Simulation summary

- otherwise H-covered Si(110), reaction SnCl2(g) → SnCl2* (addition to dangling bonds; the Sn atom bridges the two sites) at two bonded surface atoms (bare Si and bare Si), 1.25 nm² cell: RPBE//r²SCAN+rVV10 (remark: r2SCAN+rVV10 missed its lab check on barriers; a barrierless path may exist; a lower path may exist) activation energy from the adsorbed state 0.14 eV, transition state energy with respect to the isolated reactants -0.17 eV, barrier for the reverse reaction 0.22 eV